Simulation summary

At the r2SCAN-D4//PBE0-D3(BJ) level, the gas-phase reaction SeH(OiPr) → SeH + OiPr (remark: not checked against measurements) shows a bond dissociation enthalpy at 298 K of 203.3 kJ/mol.
At the HSE06 on r2SCAN geometries level, a primary S recoil in MoS2 (2H form, one trajectory with 8.29 eV transferred to an atom bound to 3 molybdenum atoms, supercell of 150 atoms at 0 K on the r2SCAN+rVV10 lattice, initial momentum approx. 3° off [000-1] and 128° off the direction toward a bonded neighbour, its line passing 0.2 Å from the Mo site 4.7 Å further on) (remark: not checked against measurements) shows an E_stored (relaxed defect configuration) of 6.07 eV.